## amorphous In-Zn oxide (In:Zn = 1:2), In atom (bonded to 6 O at 2.08 to 2.31 Å), defect-free, quenched sample 5
DFT-r2SCAN results
remark: such values missed their lab check, which had only other elements; a learned potential made the glass
quadrupole coupling C_Q of ¹¹⁵In: 197 MHz
field-gradient asymmetry η: 0.54

## amorphous InGaO_x (In/Ga = 2/1), In atom (bonded to 6 O at 2.12 to 2.57 Å), defect-free, melt-quenched sample 4
HSE06 on r2SCAN geometries results
remark: such values missed their lab check, which had only other elements; a learned potential made the glass
quadrupole coupling C_Q of ¹¹⁵In: 196 MHz